First-principles data

1. bare amorphous HfO2, reaction Hf(acnac)* + Hacnac(g) → Hf(acnac)2* + H* (on O) (acnac = 4-iminopent-2-en-2-olate) at a top Hf atom (originally bonded to 5 O), 1.19 nm² cell: rev-vdW-DF2//r²SCAN+rVV10 (remark: not checked against measurements; a state may be metastable; one patch of a glass that a learned potential made) reaction energy of the ligand's uptake -0.52 eV
2. amorphous InGaZnO4 (cooled at 270 K/ps), Zn atom (bonded to 4 O; 2.86 Å from the defect) at an O vacancy (charge 0; the missing O was bonded to 2 In and 1 Ga; nearest metals Ga at 1.7 Å, In at 2.0 Å, In at 2.5 Å, Zn at 2.9 Å and In at 3.0 Å): r2SCAN (remark: such values missed their lab check; a learned potential made the glass) quadrupole coupling C_Q of ⁶⁷Zn 24.1 MHz, field-gradient asymmetry η 0.68